Simulation summary

Crystal	Case	Functional	Remark	IAO partial charge on Hf in the ground state [e]
monoclinic HfO2(001) on amorphous SiO2	Hf atom (bonded to 6 O at 2.00 to 2.18 Å; 2.3 Å from the defect's centre; 1.1 Å into the monoclinic HfO2 from the interface) at an O vacancy (charge +2; 0.6 Å into the amorphous SiO2 from the interface) in a stack	HSE	one small model of the interface; atoms move off their sites	1.60